Computed values

compound	symmetry	system	functional	remark	result
Ru2ThGe2	I4/mmm, No. 139	-0.8% uniaxial strain parallel to [110]	GGA-PBEsol	-	density of states within about 0.2 eV of the Fermi level 0.500 states/eV per atom; energy relative to the unstrained cell 0.951 meV/atom; uniaxial stress, positive in tension -2.066 GPa
Zn5MgTe6	Pmm2, No. 25	-	GGA-PBE	doubtful: the cell isn't fully relaxed	volume 30.6 Å³ per atom
Ti2SrBaO6	Fm-3m, No. 225	-3% uniaxial strain parallel to [111]	GGA-PBE	-	hole mass (harmonic mean over directions) 1.146 m_e
MnPbPAs	P3m1, No. 156	-	revTPSS	doubtful: it includes the strain energy of another functional's geometry	energy of formation 0.22 eV per atom